crystal & space group & case & method & remark & result \\
\hline
La$_2$Ni$_4$Sb$_2$CN & C2/m & ε_[010] = -1.5%, uniaxial & PBEsol & - & volume 16 Å^3/atom \\
BaRhO6Cl & P312 & - & vdW-DF & - & formation enthalpy -0.8 eV atom⁻¹ \\
Sn3Pb2Si & P3m1 & on the lattice of Sn3Ge2Si & r²SCAN & - & average nearest-neighbor distance 2.597 Å; average Pb-site bond length (4 nearest neighbors) 2.694 Å \\
AgNiCuAl & Pmmm & - & HSE06 & - & computed band gap E$_g$ 0.0 eV \\
In$_2$Ga$_2$BAs$_5$ & Cm & ε_[100] = +2%, uniaxial & HSE06 & - & computed E$_g$ (direct) 0.761 eV; energy relative to the unstrained structure 3.770 meV/atom; uniaxial tensile stress (negative in compression) 2.056 GPa \\
CrW$_3$C$_2$N$_2$ & P3m1 & - & vdW-DF-cx+SOC & - & computed band gap E$_g$ 0.0 eV \\
C31H19N3 & Cc & at 4.5 GPa & r²SCAN+D3(BJ) & doubtful: the cell isn't fully relaxed & electron band mass 3.68 m0 \\
CrNi$_6$As & P4/mmm & - & MACE-MPA-0 (machine-learned potential) & - & volume 11 Å^3/atom \\
Hf$_2$RuAl$_3$ & P6$_3$/mmc & - & r²SCAN+SOC & - & near-Fermi-level density of states (DOS, window half-width ≈ 0.4 eV) 0.671 states/eV per atom \\
Li$_3$CrO$_3$H$_3$ & R3 & in the Li$_3$MoO$_3$H$_3$ lattice & DD-RSH-CAM & - & computed E$_g$ (direct) 4.330 eV \\
NaMgSbCl6 & P312 & - & BLYP & - & Hill-averaged shear modulus G$_H$ 9.69 GPa; Hill Young's modulus E$_H$ 25.75 GPa; second-order elastic constant C$_{11}$ 45.08 GPa; second-order elastic constant C$_{12}$ 24.36 GPa; second-order elastic constant C$_{13}$ 16.25 GPa \\
C10H10Cl2N2Pd & C2/m & - & r²SCAN+SOC & doubtful: it includes the strain energy of another functional's geometry & formation enthalpy -0.2 eV atom⁻¹ \\
Ru$_2$CoCu$_5$ & P3m1 & - & PET-OMat-S (machine-learned potential) & - & second-order elastic constant C$_{44}$ 54.40 GPa; ν (Hill average) 0.320; isotropic aggregate V$_P$ 5.212 km/s; polycrystalline shear wave velocity 2.679 km/s; elastic Debye temperature θ$_D$ 385.8 K \\
Sc$_3$Sn & Pm$\bar{3}$m & in the Ti$_3$Sn lattice & MACE-MPA-0 (machine-learned potential) & - & isotropic aggregate V$_P$ 6.603 km/s; polycrystalline shear wave velocity 3.653 km/s; elastic Debye temperature θ$_D$ 462.4 K \\
ZrW$_2$MoSe$_3$S$_5$ & Pm & ε_[100] = -0.5%, uniaxial & r²SCAN+D3(BJ) & - & d$_{max}$ from Zr to its first coordination shell 2.680 Å; ⟨ε$_⊥$⟩ 0.102 % \\
La2Ir3CuTl4 & P-4m2 & - & r²SCAN & - & computed band gap E$_g$ 0.0 eV \\
SiCl3 & R-3 & at 1.5 GPa & r²SCAN+D3(BJ) & - & energy at which optical absorption first reaches 10 per micrometre 5.656 eV; reflectance (589 nm) 8.689 %; refractive index n (λ = 589 nm) 1.836; extinction coefficient k at 589 nm 0.000; refractive index n (λ = 193 nm) 2.006; extinction coefficient k at 193 nm 0.448 \\
Hf$_4$SnS$_7$Se$_3$ & P3m1 & - & PET-OMAD-S+D3(BJ) (machine-learned potential) & - & second-order elastic constant C$_{44}$ 18.57 GPa; ν (Hill average) 0.222 \\
YPd$_5$Al$_4$ & P4/mmm & - & rev-vdW-DF2 & doubtful & near-Fermi-level density of states (DOS, window half-width ≈ 0.2 eV) 0.393 states/eV per atom \\
C30H20OTe & P-1 & - & LDA & - & computed band gap E$_g$ 1.3 eV \\
Zr$_2$VNiGe$_2$ & P$\bar{4}$m2 & - & LDA & - & bulk modulus B 167 GPa \\
CuSnF$_6$ & I4/m & - & r²SCAN & - & computed band gap E$_g$ 0.7 eV \\
ordered W$_{0.5}$Mo$_{2.5}$Al & P$\bar{4}$m2 & - & PBEsol & - & near-Fermi-level density of states (DOS, window half-width ≈ 0.2 eV) 0.439 states/eV per atom \\
Zn$_3$N$_2$ & R$\bar{3}$c & - & PET-MAD-S 1.6 (machine-learned potential) & - & second-order elastic constant C$_{44}$ 38.92 GPa; ν (Hill average) 0.354; isotropic aggregate V$_P$ 5.764 km/s; polycrystalline shear wave velocity 2.737 km/s; elastic Debye temperature θ$_D$ 408.7 K \\